DFT results

We ran HSE06 on r²SCAN geometries on the 36 In atoms in a-InGaZnO (In:Ga:Zn = 3:2:1) (defect-free, quenched sample 4) (remark: such values missed their lab check, which had only other elements; a learned potential made the glass) and found that its mean size of the quadrupole coupling C_Q of ¹¹⁵In (over all) is 221 MHz, its mean size of the quadrupole coupling C_Q of ¹¹⁵In (over the 14 bonded to 5 O) is 208 MHz and its mean size of the quadrupole coupling C_Q of ¹¹⁵In (over the 20 bonded to 6 O) is 220 MHz. When a Ga atom (bonded to 4 O; 3.26 Å from the defect) at an O vacancy (charge 0; the missing O was bonded to 2 In, 1 Ga and 1 Zn; nearest metals Zn at 1.7 Å, Ga at 1.7 Å, In at 2.4 Å, In at 2.4 Å and Ga at 3.3 Å) in a-InGaZnO (In:Ga:Zn = 4:1:1) is calculated with r2SCAN (remark: not checked against measurements; a learned potential made the glass; with the core hole its sign may differ), the initial-state Ga 1s binding-energy shift (relative to its element's mean in the defect-free film) is 0.12 eV and the initial-state Ga 1s binding-energy shift (relative to the same atom without the defect) is 0.10 eV. When a free-standing ZrO2 slab (parent phase: tetragonal P42/nmc, orientation: (101), cation layers: 6) (indexed on a 3.6 × 3.6 × 5.2 Å cell, bare, doped with 2 Lu for Zr and 1 O vacancy per 45 Å² cell, dopants in the middle layers) is calculated with r²SCAN+rVV10 (remark: not checked against measurements; the doped film is only metastable), the mean change on doping in the bond vectors of cation layer 1 (counted from the surface, mean of both faces) is 0.13 Å, the mean change on doping in the bond vectors of cation layer 2 (counted from the surface, mean of both faces) is 0.15 Å and the mean change on doping in the bond vectors of cation layer 3 (counted from the surface, mean of both faces) is 0.36 Å. When the reaction Al* + 3 F* + 2 PEt3(g) → AlF3(PEt3)2(g) at the added Al atom (originally bonded to 5 F) on α-AlF3(01-12) with one added AlF3 unit (1.92 nm² cell) is calculated with HSE06-D3(BJ)//r²SCAN+rVV10 (remark: not checked against measurements), the overall reaction energy per atom removed is 0.77 eV. We ran rev-vdW-DF2 on the band of the antisymmetric C-H stretch of CH3 bonded to O (2 modes per cell) at the reacting site after the step MeOH → OMe* + H* (MeOH dissociates at a bond to H) on p(2×2)-O on Ru(0001) at a quarter monolayer in hcp hollows (1.0 nm² cell) (remark: the product may have lower forms) and found that its mean length of the stretching bonds is 1.102 Å. When a free-standing Hf0.5Zr0.5O2 slab (parent phase: tetragonal P42/nmc, orientation: (100), cation layers: 8) (indexed on a 3.6 × 3.6 × 5.2 Å cell, Hf and Zr in alternate planes, with 1 HF taken up on each face per 37 Å² cell) is calculated with r²SCAN+rVV10 (remark: not checked against measurements; it may have no barrier to the lower form; only metastable), the mean bond length in cation layer 1 (counted from the surface, mean of both faces) is 2.081 Å, the mean bond length in cation layer 2 (counted from the surface, mean of both faces) is 2.163 Å, the mean bond length in cation layer 3 (counted from the surface, mean of both faces) is 2.144 Å and the mean bond length in cation layer 4 (counted from the surface, mean of both faces) is 2.152 Å. We ran PBEsol on Si diffusion along the coincidence interface of Mo(110) with Ti-terminated TiN(111) (matched at 14:13 surface cells, rotated by 0.8°, TiN strained by 0.2% and -2.7%) (remark: the same calculation in r2SCAN missed its lab check; an idealized interface) and found that its migration barrier of the pair of substitutional Si and a vacancy on Mo sites (along [-111]) is 1.26 eV and its migration barrier of the pair of substitutional Si and a vacancy on Mo sites (along [1-12]) is 1.26 eV. We ran DD-PBE0 on HSE06 geometries on a Mg substitutional on Al in theta-Al2O3 (charge +1, spin 1, on the Al site with 6 O at a mean 1.93 Å, about Cs symmetry, nucleus: O with 3 Al at 1.77 to 1.87 Å, 2.62 Å from the atom with the most spin, mean of 2 alike) and found that its isotropic ¹⁷O hyperfine coupling a is -5.69 MHz, its axial ¹⁷O hyperfine coupling b (A∥ = a + 2b) is -4.29 MHz, its quadrupole coupling eQVzz/h of ¹⁷O is 4.03 MHz and its net spin on the atom (in its Voronoi cell) is 0.046 electrons. When CH3OH(ads) on Rh(111) with an initial EtCp coverage of 1.9 per nm² (1.57 nm² cell) is calculated with rev-vdW-DF2, the net Bader charge on the adsorbate is -0.08 e, the work function change on adsorption is 0.12 eV and the highest harmonic wavenumber of the adsorbate is 3217 cm-1. We ran r2SCAN on a Zn atom (bonded to 4 O; 3.67 Å from the defect) at an O vacancy holding one H (charge +1; as H on metal; the missing O was bonded to 1 Ga and 3 Zn; nearest metals Ga at 1.7 Å, Zn at 2.2 Å, Zn at 2.3 Å, Zn at 2.6 Å and Zn at 3.4 Å) in amorphous Ga-Zn oxide (Ga:Zn = 1:2) (remark: such values missed their lab check; a learned potential made the glass) and found that its quadrupole coupling C_Q of ⁶⁷Zn is -11.2 MHz and its field-gradient asymmetry η is 0.40. We ran r²SCAN+rVV10 on hexagonal 2H-MoTe2 (P63/mmc) with Mo sites 4.17% occupied by Zr (5.4×10²⁰ dopants/cm³) (bulk layered crystal, periodic array of neutral dopants, at the undoped r2SCAN+rVV10 lattice, site symmetry mm2) (remark: not checked against measurements; another form is close in energy, and other methods may prefer it) and found that its mean linear lattice strain if the cell were freed is 0.234 %, its lattice strain along c if the cell were freed is -0.164 %, its lattice strain perpendicular to c if the cell were freed is 0.433 %, its linear lattice strain per dopant density is 4.32 Å³ and its computed change in the band gap from the dopants' lattice strain alone is -0.020 eV. When the reaction O-In(acac)2* + H2O → O-In(OH)(acac)* + Hacac (co-reactant's ligand exchange; following O-H* + In(acac)3 → O-In(acac)2* + Hacac; the grafted In is bonded to one O and one OH of the surface) on hydroxylated wurtzite ZnO(0001), with 5.6 bridging OH per nm² (1.08 nm² cell) is calculated with ωB97M-V//r²SCAN+rVV10 (remark: r2SCAN+rVV10 missed its lab check on barriers; a lower path may exist; the polar slab has an unscreened field), the activation barrier (from an intermediate) is 1.02 eV, the transition-state energy (relative to the separated reactants) is -0.11 eV, the reverse barrier (from an intermediate) is 1.01 eV and the overall barrier (largest rise from any state to a later one, desorption included) is 2.08 eV. We ran rev-vdW-DF2 on an ordered monolayer of the alcohol C8H18O (R-OH → RO* + H*, R = octyl, H* on a surface anion) on pristine GaN(10-10) (remark: not checked against measurements; a small difference, which magnifies errors) and found that its reaction energy per added molecule (on going from 2.43 to 3.04 per nm², negative if favourable) is -3.4 eV and its reaction energy per added molecule (on going from 3.04 to 4.06 per nm², negative if favourable) is -3.0 eV. When an O atom (bonded to 1 In and 2 Zn; 3.80 Å from the defect) at interstitial H (charge +1; as a hydroxyl; nearest metals Zn at 2.3 Å, Zn at 2.5 Å, Zn at 2.5 Å, In at 2.6 Å and Zn at 2.7 Å) in amorphous In-Zn-O with In:Zn = 1:2 is calculated with HSE06 on r²SCAN geometries (remark: such values missed their lab check; a learned potential made the glass), the quadrupole coupling C_Q of ¹⁷O is 4.48 MHz. When an N atom (bonded to 2 C and Ta, and to Ta of the surface; N-C 1.47 Å, N-Ta 2.49 Å, N-surface Ta 2.23 Å) of intact adsorbed Ta(NMe2)5 on clean, distorted cubic TaN(100) surface (coverage 0.65 per nm²) is calculated with r²SCAN on r²SCAN+rVV10 geometries (remark: the thin slab distorts; the surface is metastable, as it has a lower form; partly dissociated, with a bond stretched by over 18%), the Bader charge of N (ground state) is -1.25 e, the Bader charge of N (with the core hole, counting its charge) is -1.18 e and the adsorbate's gain of Bader electrons with the core hole (which overstates the charge transfer) is 0.57. We ran HSE06 ΔSCF on r²SCAN+rVV10 geometries on a C atom (in C6H16HfN2; bonded to 3 H and C; one of 2 alike) of the adsorbed product of the step O-H* + O-Hf(NEtMe)3* → (O)2Hf(NEtMe)2* + HNEtMe (earlier: Hf(NEtMe)4 binds at O-H and loses NEtMe as HNEtMe) on amorphous HfO2 with 6.7 OH per nm² (coverage 0.84 per nm²) (remark: not checked against measurements; one small patch, and a learned potential made the glass; the product may have lower forms) and found that its core-level C 1s binding-energy shift (relative to C bonded to 3 H and C in gaseous Hf(NEtMe)4) is -0.83 eV. We ran rev-vdW-DF2 on interstitial H in the subsurface of Si-terminated TaSi2(10-12) (the most weakly bound atom of an adsorbed layer of 9.8 H atoms/nm² (10 per cell), with the others left on the surface, most stable site 2.15 to 4.3 Å deep) (remark: this method missed its lab check on pure metals; reference state: metastable, as a structure with another adatom moved lies lower) and found that its energy relative to H on the surface is 0.82 eV. We ran harmonic transition-state theory on RPBE//rev-vdW-DF2 on CHCCHCC(ads) → CCCHCC(ads) + H(ads) on RuAl(110) with mixed Al/Ru termination and found that its log10 of the forward rate constant in s⁻¹ (200 °C) is 3.9, its log10 of the forward rate constant in s⁻¹ (300 °C) is 5.6, its log10 of the forward rate constant in s⁻¹ (400 °C) is 6.8 and its log10 of the backward rate constant in s⁻¹ (300 °C, per site at unit coverages) is 7.6. We ran HSE06 on a Si dangling bond (backed by three Si, a centre of the Pb family) with added F near the interface of Si(110)/SiO2 interface (0.9 Å into the Si from interface 2) (remark: one site in one model) and found that its net spin moment (charge state 0) is 0.00 μB, its length of the F atom's shortest bond, to Si (charge state 0) is 1.617 Å and its intrinsic atomic orbital (IAO) charge of the F atom (charge state 0) is -0.54 e. When an O atom (neighbours Zn at 1.89 Å (which has 3 O), Zn at 1.95 Å (4 O), Zn at 2.10 Å (5 O), In at 2.19 Å (5 O)) in amorphous In-Zn-O with In:Zn = 1:5 (defect-free, quenched sample 6, 1 eV broadening, energy scale calibrated to ZnO's measured peak) is calculated with r²SCAN with a full core hole (remark: not checked against measurements; a learned potential made the glass), the peak cross-section of the O K-edge absorption (1st of 4 peaks) is 0.89 Mb, the peak cross-section of the O K-edge absorption (2nd of 4 peaks) is 0.90 Mb, the peak cross-section of the O K-edge absorption (3rd of 4 peaks) is 0.76 Mb and the peak cross-section of the O K-edge absorption (4th of 4 peaks) is 0.68 Mb. We ran HSE06 on N on P's site next to S on P's site in zinc-blende GaP (F-43m) (charge 0, spin 1/2, about Cs symmetry, nucleus: Ga with 3 P at 2.34 to 2.35 Å and 1 S at 2.40 Å, 4.31 Å from the atom with the most spin) (remark: this charge is never the stable one) and found that its net spin on the atom (in its Voronoi cell) is 0.038 electrons, its net s spin on the atom (in its PAW sphere) is 0.012 electrons, its net p spin on the atom (in its PAW sphere) is 0.018 electrons and its net d spin on the atom (in its PAW sphere) is 0.003 electrons. We ran HISS on a Pd substitutional on Ga in β-Ga2O3 (on the Ga site with 6 O neighbours at a mean 2.00 Å, net spin 0 μB at charge +1 and 1 μB at charge 0) (remark: the host also self-traps holes; such values missed their lab check) and found that its emission width at 0 K (hole capture at charge 0) is 0.60 eV. When a Zn substitutional on In in cubic In2O3 (C2-symmetric In site, neutral, 1 unpaired electron) is calculated with r²SCAN + T-matrix (remark: not checked against measurements; leaves out scattering by the defect's spin or reorientation; the change in the bonds probably reaches beyond the atoms calculated; sensitive to a small gap between the defect's levels), the lowest resonant phonon-scattering frequency (sharp or broad, from the scattering phase shifts) is 4.8 THz. We ran HSE06 on r²SCAN geometries on a single W interstitial in bond-switching amorphous SiO2 of ordinary density (charge +1, mean over cells) (remark: not checked against measurements; the glass is a bond-switching model; a lower path may be missing; an electronic state is unsure) and found that its barrier to migrate 10 Å from its lowest site is 2.29 eV.